{"formula": "CrN2Ta", "sg": "P4/mmm", "case": "spins antiparallel between neighbouring (110) planes", "xc": "TPSS", "magnetic moment [μB/atom]": 0.00}
{"formula": "Mn2Ni9Pt", "sg": "P4/mmm", "xc": "PBE", "ρ_calc [g cm⁻³]": 9.864, "mean nearest-neighbour distance [Å]": 2.527, "cell parameter a [Å]": 3.601, "cell parameter along the c axis [Å]": 10.81, "average of the 12 shortest interatomic distances from the Mn site [Å]": 2.534}
{"formula": "Mo3NbS8", "sg": "Pmm2", "xc": "vdW-DF-C09", "formation energy per atom [eV atom⁻¹]": -1.30}
{"formula": "anatase titanium dioxide", "sg": "I41/amd", "xc": "Buckingham (force field)", "frequency of the lowest Γ-point optical mode (negative values denote imaginary frequencies) [cm^-1]": 225.8}
{"formula": "Ca2O6TiZr", "sg": "P4/mmm", "xc": "WC", "remark": "doubtful: it includes the strain energy of another functional's geometry", "formation energy per atom [eV atom⁻¹]": -3.18}
{"formula": "GeSi7C8", "sg": "P3m1", "xc": "rVV10", "harmonic mean of the directional hole effective masses [mₑ]": 0.620}
{"formula": "CrF7Na3", "sg": "Cm", "xc": "PBE+U", "maximum atom-resolved spin moment [μ_B]": 2.110}
{"formula": "CoMn2Pd", "sg": "P4/mmm", "case": "-1% [001] uniaxial strain", "xc": "PBEsol", "calculated VBM–CBM gap [eV]": 0.00}
{"formula": "Nb4Si5W", "sg": "R-3m", "case": "using the Hf4WSi5 cell parameters", "xc": "PBEsol", "N(E) within ~0.2 eV of EF [states/eV per atom]": 0.695}
{"formula": "CaO6Sn2Sr", "sg": "P4/mmm", "xc": "rigid-ion Morse (force field)", "frequency of the lowest Γ-point optical mode (negative values denote imaginary frequencies) [cm^-1]": -36.26}
{"formula": "Al2GaInSb4", "sg": "Cm", "xc": "r2SCAN", "electron effective mass [mₑ]": 0.07}
{"formula": "GaAl3As3P", "sg": "R3m", "xc": "r2SCAN", "ρ_calc [g cm⁻³]": 3.797, "mean nearest-neighbour distance [Å]": 2.422, "cell parameter a [Å]": 3.976, "cell parameter along the c axis [Å]": 38.94, "average of the 4 shortest interatomic distances from the P site [Å]": 2.402}
{"formula": "SSi2Sn", "sg": "Cm", "case": "under 1.5 GPa pressure", "xc": "rev-vdW-DF2", "cell parameter a [Å]": 15.66, "unit cell dimension b [Å]": 3.236, "cell parameter along the c axis [Å]": 11.41, "ρ_calc [g cm⁻³]": 4.051, "mean nearest-neighbour distance [Å]": 2.387, "d_avg (Sn site to first-shell neighbours) [Å]": 3.105}
{"formula": "O12V5", "sg": "C2", "case": "using the Nb5O12 cell parameters", "xc": "r2SCAN", "maximum atom-resolved spin moment [μ_B]": 0.606}
{"formula": "MnO3P", "case": "sheet", "xc": "PBEsol", "remark": "not the ground state", "maximum atom-resolved spin moment [μ_B]": 4.469}
{"formula": "wurtzite GeSi", "xc": "PBEsol", "remark": "doubtful: it includes the strain energy of another functional's geometry", "relative total energy (R-3m phase taken as zero) [meV atom⁻¹]": 13.73}